{"compound": "normal spinel magnesium aluminium oxide", "system": "K replacing Mg (K_Mg)", "method": "hybrid DFT (HSE06)", "remark": "a charge may not be stable; the host's gap may be too narrow; not checked against measurements", "transition level above valence band (+3/+2) [eV]": 0.03, "transition level below conduction band (+3/+2) [eV]": 7.15}